| Compound | Symmetry | System | Theory | Remark | Result |
|---|---|---|---|---|---|
| magnesium hafnate | No. 99 | - | SevenNet-0 (machine-learned potential) | without LO-TO splitting | highest optical phonon frequency at Γ 629 cm⁻¹ |
| MnPtPd2Ni4 | No. 99 | - | PET-OMat-S (machine-learned potential) | without LO-TO splitting | highest optical phonon frequency at Γ 253 cm⁻¹ |
| HfNb2TiO8 | No. 6 | +2.4% uniaxial strain along [100] | TPSS | - | DOS near EF (about ±0.4 eV) 0.438 states/eV per atom |
| Ca2LaFeO6 | No. 148 | -1.2% biaxial strain in the (0001) plane | PBE+U | - | net spin moment 0.30 μB/atom |